BEEF-vdW run on anti-CdI2-type Ti₂O, [112̄0], [11̄00] shear strain component = +3% finished: wavenumber of the lowest-lying optical phonon at the Brillouin zone centre (negative if imaginary) = 151.8 cm-1